DFT results

* monoclinic PTaO4 [Cm, no. 8]: SevenNet-l3i5 (machine-learned potential) lowest optical phonon at the zone centre (negative if imaginary) -503.2 cm⁻¹
* wolframite-type GaTaO4, +1.2% biaxial strain in the (001) plane: B3LYP lowest optical phonon at the zone centre (negative if imaginary) 109.8 cm⁻¹
* HfZr4 [Immm], +1% biaxial strain in the (010) plane: r2SCAN lowest optical phonon at the zone centre (negative if imaginary) 72.88 cm⁻¹
* monoclinic HfSnSe4 [P2/m, no. 10]: rVV10 lowest optical phonon at the zone centre (negative if imaginary) 33.04 cm⁻¹
* tetragonal Cu2ZnHfS4 [I-42m, no. 121], +1.6% biaxial strain in the (001) plane, other dimensions held: PBEsol lowest optical phonon at the zone centre (negative if imaginary) 65.21 cm⁻¹
* wurtzite BP [P63mc], -3.6% uniaxial strain along [0001], other dimensions held: SOGGA11 lowest optical phonon at the zone centre (negative if imaginary) 187.3 cm⁻¹, mean electronic relative permittivity 9.463, long-wavelength refractive index (mean over directions) 3.076, birefringence (extraordinary less ordinary index) 0.017; vs lab value: unstrained BP (F-43m): refractive index 3.25 (at 589 nm); unstrained BP (zinc-blende, F-43m): electronic permittivity 8.2
* SOCl2 [P21/m]: MACE-MPA-0+D3(BJ) (machine-learned potential) (remark: doubtful: it relaxed to a cell whose proportions differ from the given one's by over 8%) lowest optical phonon at the zone centre (negative if imaginary) 26.35 cm⁻¹
* AgBr3 [R-3m]: r2SCAN lowest optical phonon at the zone centre (negative if imaginary) 48.63 cm⁻¹
* cubic HfRuRhGa [F-43m, no. 216], +4.5% biaxial strain in the (001) plane, other dimensions held: PBEsol lowest optical phonon at the zone centre (negative if imaginary) 136.7 cm⁻¹
* tetragonal Pt5Au [P4/mmm, no. 123], -2.4% biaxial strain in the (001) plane: PBEsol lowest optical phonon at the zone centre (negative if imaginary) 40.38 cm⁻¹
* tetragonal K2TlVSe4 [I-42m, no. 121], +1% uniaxial strain along [001]: PBEsol lowest optical phonon at the zone centre (negative if imaginary) 43.25 cm⁻¹
* cubic Au3TaTe4 [P-43m, no. 215]: LDA lowest optical phonon at the zone centre (negative if imaginary) 38.09 cm⁻¹
* TiSi2C3 [P3m1], at 10 GPa: r2SCAN lowest optical phonon at the zone centre (negative if imaginary) 134.3 cm⁻¹, mean lattice thermal conductivity at 300 K 147.6 W/(m K), lattice thermal conductivity across the c axis at 300 K 187.2 W/(m K), mean lattice thermal conductivity at 300 K with a single isotope of each element 170.8 W/(m K)
* orthorhombic HfNbNiSi3 [Amm2, no. 38]: MACE-MPA-0 (machine-learned potential) lowest optical phonon at the zone centre (negative if imaginary) 103.9 cm⁻¹
* hexagonal GdCuO2 [P6_3/mmc, no. 194], at 4.5 GPa: rigid-ion Morse (force field) (remark: doubtful: it relaxed to a cell whose proportions differ from the given one's by over 8%) lowest optical phonon at the zone centre (negative if imaginary) -38.71 cm⁻¹
* NbMoAgAl5 [Pmm2]: MACE-MPA-0 (machine-learned potential) lowest optical phonon at the zone centre (negative if imaginary) 103.7 cm⁻¹
* orthorhombic Rh2Ni3 [Immm, no. 71]: r2SCAN lowest optical phonon at the zone centre (negative if imaginary) 107.3 cm⁻¹
* K2NiF4-type Sr2CrO4: SevenNet-l3i5 (machine-learned potential) lowest optical phonon at the zone centre (negative if imaginary) 104.3 cm⁻¹
* trigonal MgHgTe2 [P3m1, no. 156], at 3 GPa: PBEsol lowest optical phonon at the zone centre (negative if imaginary) 15.63 cm⁻¹
* monoclinic Ba2Sn3O8 [C2/m, no. 12], -1.5% biaxial strain in the (001) plane: HISS lowest optical phonon at the zone centre (negative if imaginary) 97.33 cm⁻¹
* cubic VSi [P2_13, no. 198]: MACE-MPA-0 (machine-learned potential) lowest optical phonon at the zone centre (negative if imaginary) 137.8 cm⁻¹
* ScRhNiCu [F-43m]: PBEsol lowest optical phonon at the zone centre (negative if imaginary) 144.9 cm⁻¹
* CGa4Cl6O [R3m]: rVV10 lowest optical phonon at the zone centre (negative if imaginary) -57.25 cm⁻¹
* orthorhombic Al3P2As [Imm2, no. 44]: PBEsol lowest optical phonon at the zone centre (negative if imaginary) 105.9 cm⁻¹, mean electronic relative permittivity 8.720, mean lattice thermal conductivity at 300 K 40.97 W/(m K), mean lattice thermal conductivity at 300 K with a single isotope of each element 40.97 W/(m K), long-wavelength refractive index (mean over directions) 2.953